Mn4Ni15Sb (P4/mmm, No. 123) was studied in r2SCAN, where its unsigned on-site spin magnetic moment (Mn, w/ SOC) equals 3.55 μ_B and its total spin moment M_spin with spin–orbit coupling (SOC) equals 22.84 μB per formula unit.

Within r2SCAN+rVV10, Ag2Cl8KOs (P-1, No. 2) is found to have an unsigned on-site spin magnetic moment (Os, w/ SOC) of 1.35 μ_B.

Within r2SCAN+U, BiCoO5Sn (C2/c, No. 15) is found to have an unsigned on-site spin magnetic moment (Co, w/ SOC) of 2.83 μ_B.

ZnMnSnO4 (P4122) was studied in r2SCAN+U, where its unsigned on-site spin magnetic moment (Mn, w/ SOC) equals 4.08 μ_B.

Within r2SCAN+U+rVV10, Br8K3Mn2Tl (P-3m1, No. 164) is found to have an unsigned on-site spin magnetic moment (Mn, w/ SOC) of 4.36 μ_B.

CrS2Sn (P2_1/m, No. 11) was studied in r2SCAN+rVV10, where its unsigned on-site spin magnetic moment (Cr, w/ SOC) equals 2.63 μ_B.

PuSc2Se6Tl3 (C2/m, No. 12) was studied in r2SCAN+rVV10, where its unsigned on-site spin magnetic moment (Pu, w/ SOC) equals 4.60 μ_B.

Within r2SCAN+U, CrNO5Ta2 (Cmmm, No. 65) is found to have an unsigned on-site spin magnetic moment (Cr, w/ SOC) of 2.45 μ_B.

BiCl8Mn2 (P-1, No. 2) was studied in r2SCAN+U+rVV10, where its unsigned on-site spin magnetic moment (Mn, w/ SOC) equals 4.13 μ_B.

CuFeSb (C2/m, No. 12) was studied in r2SCAN, where its unsigned on-site spin magnetic moment (Fe, w/ SOC) equals 2.69 μ_B.

Within r2SCAN+rVV10, At6Li2U (P-31m, No. 162) is found to have an unsigned on-site spin magnetic moment (U, w/ SOC) of 2.08 μ_B.

Within r2SCAN, AlNiPt6 (Fmmm, No. 69) is found to have an unsigned on-site spin magnetic moment (Ni, w/ SOC) of 0.88 μ_B, an unsigned on-site spin magnetic moment (Pt, w/ SOC) of 0.16 μ_B and a total spin moment M_spin with spin–orbit coupling (SOC) of 1.74 μB per formula unit.

SbSnTi6 (Pm-3, No. 200) was studied in r2SCAN, where its unsigned on-site spin magnetic moment (Ti, w/ SOC) equals 0.73 μ_B and its total spin moment M_spin with spin–orbit coupling (SOC) equals 6.26 μB per formula unit.

Cl6CuRhTl (C2, No. 5) was studied in r2SCAN+rVV10, where its unsigned on-site spin magnetic moment (Cu, w/ SOC) equals 0.57 μ_B and its total spin moment M_spin with spin–orbit coupling (SOC) equals 1.00 μB per formula unit.

RuPt7 (Fm-3m) was studied in r2SCAN, where its unsigned on-site spin magnetic moment (Ru, w/ SOC) equals 1.68 μ_B.

O9PuRb2Si3 (P6_3/m, No. 176) was studied in r2SCAN, where its unsigned on-site spin magnetic moment (Pu, w/ SOC) equals 3.40 μ_B and its total spin moment M_spin with spin–orbit coupling (SOC) equals 3.84 μB per formula unit.